| crystal | case | functional | remark | (0/-1) charge transition level above the VBM of GaN [eV] | (-1/-2) charge transition level above the VBM of GaN [eV] |
|---|---|---|---|---|---|
| an N dangling bond (backed by three Ga) with added F near the interface of Al2O3 on GaN(0001) | 1.3 Å into the GaN from interface 2, the N face, (000-1), of GaN against Al2O3 | HISS | one site in one model; a lower structure may be missing; the passivant doesn't stay bonded at the defect; the defect moves or rebonds away from this site; the same calculation in HSE06 missed its lab check | 1.64 | 2.47 |